W at the (11-22)[1-100] symmetric tilt grain boundary of hcp Ru, one solute atom per 0.95 nm² by GGA-PBEsol (remark: the same calculation in r2SCAN missed its lab check) => E_seg,min (from a bulk Ru substitutional site, negative if bound) -0.18 eV